InPtMg (F-43m, no. 216) | vdW-DF-cx | calculated band gap 0.00 eV
SnPS3 (R-3, no. 148), two-dimensional structure, 1 layer | HSEsol | calculated band gap 2.27 eV
Ru2PO5 (I41/amd, no. 141) | GGA-PBEsol | calculated band gap 0.00 eV
potassium tin tribromide (Cmcm, no. 63) | HSE | calculated band gap 2.72 eV